Simulation summary

Within r2SCAN, TiFe4Ir in F-43m (-2.4% uniaxial strain along [001]) (remark: doubtful) is found to have a net magnetization of 1.68 μ_B/atom. Pt2Ni3Al5 in C2/m (+3% biaxial strain in the (001) plane, other dimensions held) was studied in HSE06, where its calculated VBM–CBM gap equals 0.00 eV. Within PBEsol, MgV2O5 in Cmcm (at 6 GPa) is found to have a directionally averaged hole effective mass (harmonic mean) of 4.232 m0. Within mBEEF, IrCo₄Ti in No. 216 (remark: doubtful) is found to have a calculated VBM–CBM gap of 0.00 eV. Within GW (G0W0@HSE06), GeSn4S7Se3 in P3m1 (on the lattice of ZrSn4S7Se3) is found to have a calculated direct gap Eg,dir of 1.546 eV. PrKS₂ in No. 166 (-1.6% biaxial strain in the (0001) plane) was studied in vdW-DF2, where its net magnetization equals 0.50 μ_B/atom. Within SCAN+rVV10, SmNaK₂Cl₆ in No. 225 is found to have a density of states within about 0.2 eV of the Fermi energy of 0.892 states/eV per atom, a spin polarization P close to the Fermi level of 100 % and a maximum atom-resolved spin moment of 5.060 μB. Within PBEsol+U, DyLi2Pb in Fm-3m is found to have an average volume per atom of 21.5 Å³/atom. InNi₃ in No. 194 (at 4 GPa) was studied in r²SCAN+rVV10, where its net magnetization equals 0.21 μ_B/atom. In4AlPSb4 in R3m was studied in PBEsol, where its E_form equals -0.06 eV/atom. Mg₃BN₃ (magnesium boronitride) in No. 123 was studied in PBEsol, where its calculated VBM–CBM gap equals 0.15 eV. Zn₅Hg₂S₇ in No. 160 was studied in PET-OMAD-S (machine-learned potential), where its average volume per atom equals 20.8 Å³/atom. PtSi₄ in No. 68 (at 5 GPa) was studied in r2SCAN, where its density of states within about 0.2 eV of the Fermi energy equals 0.089 states/eV per atom. TaWNb2Si4P4 in I4mm was studied in PET-OMat-S (machine-learned potential), where its Voigt–Reuss–Hill shear modulus equals 116.9 GPa, its E_Hill equals 286.9 GPa, its elastic modulus C11 equals 366.4 GPa, its elastic modulus C12 equals 53.30 GPa, its elastic modulus C13 equals 85.89 GPa and its elastic modulus C33 equals 399.3 GPa. Within PBEsol, Ni₄CoFe in No. 47 is found to have a density of states within about 0.2 eV of the Fermi energy of 0.921 states/eV per atom, a spin polarization P close to the Fermi level of -63.37 % and a maximum atom-resolved spin moment of 2.600 μB. Within PET-OMat-S (machine-learned potential), Ga₅PdLa₃ in No. 189 (remark: without LO-TO splitting) is found to have a highest Γ-point phonon frequency of 155 cm-1.